DFT results

| crystal | symmetry | system | theory | d_NN(Mo) at the dislocation core, q = 0 [Å] | q_Löwdin(Mo) at the dislocation core, defect charge q = 0 [e] | Hirshfeld-projected atomic moment of molybdenum at the dislocation core for defect charge 0 [Bohr magnetons] | distance of the lowest-energy site from the dislocation core centre, charge state 0 [Å] | excess Voronoi volume of its most stable site in the clean dislocation core, for charge state 0 [%] |
|---|---|---|---|---|---|---|---|---|
| SiC | P63mc, no. 186 | Mo on Si's site at the Si core of the basal 90° Shockley partial, 4H polytype, Burgers vector 1/3⟨1-100⟩, line along ⟨11-20⟩, glide plane (0001), core structure: glide set, with the double-period reconstruction, one defect per 12.3 Å of line | DFT (r2SCAN) | 2.06 | 1.00 | 1.46 | 2.1 | 8.1 |